DFT results

r2SCAN run on ordered TiGe₀.₂₅Si₁.₇₅ (space group I2₁2₁2₁, no. 24), (112) slab finished: surface energy γ = 1.76 J m-2
r²SCAN+rVV10 run on Pb5Bi2Se8 (space group P-3m1) finished: net magnetization = 0.00 μ_B/atom
r2SCAN run on ClCuO₂Sr₂ (space group R3̄m, no. 166) finished: bulk modulus B = 56 GPa
r²SCAN+rVV10 run on Dy2SeS (space group R3m), (01-12) surface finished: surface energy γ = 1.14 J m-2
r2SCAN run on InMn₂Pd₄Sn (space group R3̄m, no. 166) finished: maximum magnetic moment on an individual atom = 4.21 Bohr magnetons, saturation magnetic polarisation Js = 0.79 T, abs(P(EF)) = 8 %, min(E_non-FM) − EFM = 16 meV per magnetic atom
r2SCAN run on Ba2MgOsO6 (space group Fm-3m) finished: volume = 13.2 Å^3/atom
r2SCAN run on BZr₁₆ (space group P3̄m1, no. 164), without spin polarization finished: volume = 22.8 Å^3/atom
r2SCAN run on Al₂O₇Si₂ (space group C2/m, no. 12) finished: shear modulus = 76 GPa, modulus of elasticity = 202 GPa